DFT results

Within PBEsol, the band of the antisymmetric stretch of H bonded to Ge and Si (one mode per cell) at the reacting site after the step Ge2H6(g) → Ge2H5* + H* (at the two atoms of one dimer (bare Ge and bare Ge)) on clean Si(001)-2×1 (2.4 nm² cell) (remark: not checked against measurements; the product may have lower forms; rough, from few k-points) is found to have an I_IR per cell (in-plane, x + y) of 1200 km/mol.
Within rev-vdW-DF2, the band of the bend of OH bonded to two Zn (one mode per cell) at the reacting site before the step O-HfCl3* + H2O → O-HfCl2(OH)* + HCl (earlier: HfCl4 binds at O-H and loses Cl as HCl) on a-InGaZnO4 surface at a coverage of 6.9 OH/nm² (1.2 nm² supercell) (remark: not checked against measurements; one small patch, and a learned potential made the glass; other bonds also changed, which the equation doesn't show) is found to have an I_IR per cell (E ⊥ surface) of 5.3 km/mol.
The band of the bend of CH bonded to two C and O (2 modes per cell) at the reacting site after the step AlMe2(OiPr) → AlMe(OiPr)* + Me* on clean (0001) surface of ruthenium (1.0 nm² supercell) was studied in r2SCAN+rVV10 (remark: not checked against measurements; the product may have lower forms), where its I_IR per cell (E ⊥ surface) equals 3.4 km/mol.
The band of the antisymmetric N-H stretch of NH2 bonded to Hf (2 modes per cell) at the reacting site after the step N-Hf(NH2)(NMe2)2* + NH3 → N-Hf(NH2)2(NMe2)* + HNMe2 (earlier: Hf(NMe2)4 binds at N-H and loses NMe2 as HNMe2, then NH3 replaces the grafted group's NMe2 with NH2, releasing HNMe2) on β-Si3N4(0001) surface terminated with 6.0 NH2 and 6.0 NH per nm² (1.5 nm² supercell) was studied in r2SCAN+rVV10 (remark: not checked against measurements; the product may have lower forms), where its I_IR per cell (E ⊥ surface) equals 0.5 km/mol.
Within rev-vdW-DF2, the band of the Sn-O stretch of OH bonded to Sn (the higher in wavenumber of 2 such; one mode per cell) at the reacting site before the step Sn-O-H* + HfCl4 → Sn-O-HfCl3* + HCl (earlier: SnCl4 binds at O-H and loses Cl as HCl, then H2O replaces the grafted group's Cl with OH, releasing HCl (three times)) on α-cristobalite SiO2(101) with 4.9 single silanols per nm² (1.6 nm² cell) (remark: not checked against measurements) is found to have an I_IR per cell (E ⊥ surface) of 38 km/mol.
Within r2SCAN+rVV10, the band of the Si-O stretch of O bonded to two Hf and Si (one mode per cell) at the reacting site after the step SiCl4 → SiCl3* + Cl* on clean (-111) surface of HfO2 in the monoclinic phase (1.3 nm² supercell) (remark: not checked against measurements; the product may have lower forms) is found to have an I_IR per cell (E ⊥ surface) of 150 km/mol.
Within PBEsol, the band of the O-H stretch of OH bonded to two Al (the higher in wavenumber of 2 such; 2 modes per cell) at the reacting site before the step O-H* + RuCp2 → O-Ru(C5H5)* + CpH on hydroxylated (0001) surface of α-Al2O3 at a bridging OH coverage of 15.3 nm⁻² (1.4 nm² supercell) (remark: not checked against measurements; rough, from few k-points) is found to have an I_IR per cell (in-plane, x + y) of 9.3 km/mol.
The band of the scissor of CH2 bonded to C and Zn (one mode per cell) at the reacting site after the step ZnEt2 → ZnEt* + Et* on bare Mo(110) (1.1 nm² cell) was studied in PBEsol (remark: not checked against measurements; the product may have lower forms), where its I_IR per cell (E ⊥ surface) equals 0.5 km/mol.